Task: estimate the DD-PBE0 on HSE06 geometries result for Co_Ti in anatase (titanium(IV) oxide) (charge -1, spin 2, about Cs symmetry, nucleus: Ti with 6 O at 1.92 to 1.99 Å, 3.7 Å from the atom with the most spin) (remark: hardly checked against measurements for such a metal).
Answer: isotropic ⁴⁷Ti hyperfine coupling a -1.15 MHz and axial ⁴⁷Ti hyperfine coupling b (A∥ = a + 2b) -0.33 MHz